Simulation summary

AgCr₃O₈ [C2/m, monoclinic]; r²SCAN+U; O rms displacement from equilibrium along a, ⟨u_a²⟩^(1/2), at 298 K: 0.109 Å; rms displacement of O along the b axis at 298 K: 0.110 Å; rms displacement of O along c at 298 K: 0.111 Å
HoCr6Ge6 [Amm2]; DFT-r2SCAN; Ge rms displacement from equilibrium along a, ⟨u_a²⟩^(1/2), at 298 K: 0.063 Å; rms displacement of Ge along the b axis at 298 K: 0.087 Å; rms displacement of Ge along c at 298 K: 0.085 Å
Tb2Te4O11 [C2/c]; DFT-r2SCAN; Tb rms displacement from equilibrium along a, ⟨u_a²⟩^(1/2), at 298 K: 0.069 Å; rms displacement of Tb along the b axis at 298 K: 0.076 Å; rms displacement of Tb along c at 298 K: 0.082 Å; Te rms displacement from equilibrium along a, ⟨u_a²⟩^(1/2), at 298 K: 0.081 Å; rms displacement of Te along the b axis at 298 K: 0.081 Å; rms displacement of Te along c at 298 K: 0.080 Å
AlVMoO₇ [Pnma, orthorhombic]; DFT-r2SCAN; Al rms displacement from equilibrium along a, ⟨u_a²⟩^(1/2), at 298 K: 0.072 Å; rms displacement of Al along the b axis at 298 K: 0.074 Å; rms displacement of Al along c at 298 K: 0.077 Å; V rms displacement from equilibrium along a, ⟨u_a²⟩^(1/2), at 298 K: 0.095 Å; rms displacement of V along the b axis at 298 K: 0.064 Å; rms displacement of V along c at 298 K: 0.079 Å
Ta₂C (ditantalum carbide) [Pbcn, orthorhombic]; DFT-r2SCAN; Ta rms displacement from equilibrium along a, ⟨u_a²⟩^(1/2), at 298 K: 0.049 Å; rms displacement of Ta along the b axis at 298 K: 0.049 Å; rms displacement of Ta along c at 298 K: 0.050 Å; C rms displacement from equilibrium along a, ⟨u_a²⟩^(1/2), at 298 K: 0.059 Å; rms displacement of C along the b axis at 298 K: 0.059 Å; rms displacement of C along c at 298 K: 0.056 Å
FeB₂O₄ [P1̄, triclinic]; r²SCAN+U; Fe rms displacement from equilibrium along a, ⟨u_a²⟩^(1/2), at 298 K: 0.067 Å; rms displacement of Fe along the b axis at 298 K: 0.069 Å; rms displacement of Fe along c at 298 K: 0.069 Å; B rms displacement from equilibrium along a, ⟨u_a²⟩^(1/2), at 298 K: 0.058 Å; rms displacement of B along the b axis at 298 K: 0.065 Å; rms displacement of B along c at 298 K: 0.065 Å
Ca₂HfWO₆ [P2₁/c, monoclinic]; r²SCAN+U; W rms displacement from equilibrium along a, ⟨u_a²⟩^(1/2), at 298 K: 0.053 Å; rms displacement of W along the b axis at 298 K: 0.050 Å; rms displacement of W along c at 298 K: 0.053 Å; O rms displacement from equilibrium along a, ⟨u_a²⟩^(1/2), at 298 K: 0.082 Å; rms displacement of O along the b axis at 298 K: 0.081 Å; rms displacement of O along c at 298 K: 0.084 Å
ZnCo(PO4)(OH) [P-1]; r²SCAN+U; Zn rms displacement from equilibrium along a, ⟨u_a²⟩^(1/2), at 298 K: 0.102 Å; rms displacement of Zn along the b axis at 298 K: 0.092 Å; rms displacement of Zn along c at 298 K: 0.108 Å; Co rms displacement from equilibrium along a, ⟨u_a²⟩^(1/2), at 298 K: 0.085 Å; rms displacement of Co along the b axis at 298 K: 0.072 Å; rms displacement of Co along c at 298 K: 0.103 Å
Sr₂YMoO₆ [P2₁/c, monoclinic]; r²SCAN+U; Mo rms displacement from equilibrium along a, ⟨u_a²⟩^(1/2), at 298 K: 0.056 Å; rms displacement of Mo along the b axis at 298 K: 0.058 Å; rms displacement of Mo along c at 298 K: 0.057 Å; O rms displacement from equilibrium along a, ⟨u_a²⟩^(1/2), at 298 K: 0.091 Å; rms displacement of O along the b axis at 298 K: 0.095 Å; rms displacement of O along c at 298 K: 0.094 Å
SrSnV₂O₈ [C2/c, monoclinic]; DFT-r2SCAN; V rms displacement from equilibrium along a, ⟨u_a²⟩^(1/2), at 298 K: 0.088 Å; rms displacement of V along the b axis at 298 K: 0.069 Å; rms displacement of V along c at 298 K: 0.085 Å; O rms displacement from equilibrium along a, ⟨u_a²⟩^(1/2), at 298 K: 0.109 Å; rms displacement of O along the b axis at 298 K: 0.103 Å; rms displacement of O along c at 298 K: 0.113 Å
DyZnPO [R-3m]; DFT-r2SCAN; rms displacement of Dy along c at 298 K: 0.067 Å; rms vibrational amplitude of dysprosium in a direction perpendicular to c at 298 K: 0.067 Å; rms displacement of Zn along c at 298 K: 0.100 Å; rms vibrational amplitude of zinc in a direction perpendicular to c at 298 K: 0.087 Å; rms displacement of P along c at 298 K: 0.076 Å; rms vibrational amplitude of phosphorus in a direction perpendicular to c at 298 K: 0.076 Å
Sr₂TeI₂ [P3̄m1, trigonal]; r²SCAN+rVV10; rms displacement of Sr along c at 298 K: 0.157 Å; rms vibrational amplitude of strontium in a direction perpendicular to c at 298 K: 0.131 Å; rms displacement of Te along c at 298 K: 0.140 Å; rms vibrational amplitude of tellurium in a direction perpendicular to c at 298 K: 0.122 Å; rms displacement of I along c at 298 K: 0.144 Å; rms vibrational amplitude of iodine in a direction perpendicular to c at 298 K: 0.156 Å
La2OSe2 [Pnma]; r²SCAN+rVV10; Se rms displacement from equilibrium along a, ⟨u_a²⟩^(1/2), at 298 K: 0.111 Å; rms displacement of Se along the b axis at 298 K: 0.095 Å; rms displacement of Se along c at 298 K: 0.092 Å
LiAuS [Fddd, orthorhombic]; DFT-r2SCAN; S rms displacement from equilibrium along a, ⟨u_a²⟩^(1/2), at 298 K: 0.142 Å; rms displacement of S along the b axis at 298 K: 0.123 Å; rms displacement of S along c at 298 K: 0.135 Å
BaBAsS₄ [Pnma, orthorhombic]; r²SCAN+rVV10; Ba rms displacement from equilibrium along a, ⟨u_a²⟩^(1/2), at 298 K: 0.123 Å; rms displacement of Ba along the b axis at 298 K: 0.132 Å; rms displacement of Ba along c at 298 K: 0.119 Å; B rms displacement from equilibrium along a, ⟨u_a²⟩^(1/2), at 298 K: 0.124 Å; rms displacement of B along the b axis at 298 K: 0.098 Å; rms displacement of B along c at 298 K: 0.117 Å
Co₂FeF₆ [P4₂/mnm, tetragonal]; r²SCAN+U; rms displacement of Co along c at 298 K: 0.073 Å; rms vibrational amplitude of cobalt in a direction perpendicular to c at 298 K: 0.085 Å; rms displacement of Fe along c at 298 K: 0.074 Å; rms vibrational amplitude of iron in a direction perpendicular to c at 298 K: 0.086 Å; rms displacement of F along c at 298 K: 0.091 Å; rms vibrational amplitude of fluorine in a direction perpendicular to c at 298 K: 0.117 Å
Na₂MnCr₂Se₆ [C2/m, monoclinic]; DFT-r2SCAN; Na rms displacement from equilibrium along a, ⟨u_a²⟩^(1/2), at 298 K: 0.154 Å; rms displacement of Na along the b axis at 298 K: 0.157 Å; rms displacement of Na along c at 298 K: 0.134 Å; Mn rms displacement from equilibrium along a, ⟨u_a²⟩^(1/2), at 298 K: 0.082 Å; rms displacement of Mn along the b axis at 298 K: 0.081 Å; rms displacement of Mn along c at 298 K: 0.106 Å
CuGeAsS [R3m]; DFT-r2SCAN; rms displacement of Cu along c at 298 K: 0.114 Å; rms vibrational amplitude of copper in a direction perpendicular to c at 298 K: 0.120 Å; rms displacement of Ge along c at 298 K: 0.094 Å; rms vibrational amplitude of germanium in a direction perpendicular to c at 298 K: 0.091 Å; rms displacement of As along c at 298 K: 0.090 Å; rms vibrational amplitude of arsenic in a direction perpendicular to c at 298 K: 0.092 Å
NiPS₃ (nickel hexathiohypodiphosphate) [C2/m, monoclinic]; r²SCAN+rVV10; S rms displacement from equilibrium along a, ⟨u_a²⟩^(1/2), at 298 K: 0.085 Å; rms displacement of S along the b axis at 298 K: 0.085 Å; rms displacement of S along c at 298 K: 0.106 Å
MgMnGe₂O₆ [C2/c, monoclinic]; r²SCAN+U; Mg rms displacement from equilibrium along a, ⟨u_a²⟩^(1/2), at 298 K: 0.078 Å; rms displacement of Mg along the b axis at 298 K: 0.075 Å; rms displacement of Mg along c at 298 K: 0.071 Å; Mn rms displacement from equilibrium along a, ⟨u_a²⟩^(1/2), at 298 K: 0.088 Å; rms displacement of Mn along the b axis at 298 K: 0.081 Å; rms displacement of Mn along c at 298 K: 0.074 Å
NaCa3RuO6 [R-3c]; DFT-r2SCAN; rms displacement of O along c at 298 K: 0.078 Å; rms vibrational amplitude of oxygen in a direction perpendicular to c at 298 K: 0.086 Å
Ga₂TeSeS [Cc, monoclinic]; r²SCAN+rVV10; Se rms displacement from equilibrium along a, ⟨u_a²⟩^(1/2), at 298 K: 0.102 Å; rms displacement of Se along the b axis at 298 K: 0.111 Å; rms displacement of Se along c at 298 K: 0.103 Å; S rms displacement from equilibrium along a, ⟨u_a²⟩^(1/2), at 298 K: 0.128 Å; rms displacement of S along the b axis at 298 K: 0.123 Å; rms displacement of S along c at 298 K: 0.165 Å
BaErAgSe₃ [Cmcm, orthorhombic]; r²SCAN+rVV10; Ag rms displacement from equilibrium along a, ⟨u_a²⟩^(1/2), at 298 K: 0.127 Å; rms displacement of Ag along the b axis at 298 K: 0.122 Å; rms displacement of Ag along c at 298 K: 0.114 Å; Ba rms displacement from equilibrium along a, ⟨u_a²⟩^(1/2), at 298 K: 0.092 Å; rms displacement of Ba along the b axis at 298 K: 0.104 Å; rms displacement of Ba along c at 298 K: 0.132 Å
LaCuAl₃ [I4mm, tetragonal]; DFT-r2SCAN; rms displacement of La along c at 298 K: 0.081 Å; rms vibrational amplitude of lanthanum in a direction perpendicular to c at 298 K: 0.070 Å; rms displacement of Cu along c at 298 K: 0.085 Å; rms vibrational amplitude of copper in a direction perpendicular to c at 298 K: 0.088 Å; rms displacement of Al along c at 298 K: 0.086 Å; rms vibrational amplitude of aluminum in a direction perpendicular to c at 298 K: 0.087 Å